Computed values

* IrNiPtTi in Pmmm: optB88-vdW density of states within about 0.2 eV of the Fermi level 0.809 states/eV per atom, mean Fermi velocity 2.765 10⁵ m/s
* NbPt4V3 in I4/mmm: r²SCAN density of states within about 0.2 eV of the Fermi level 0.614 states/eV per atom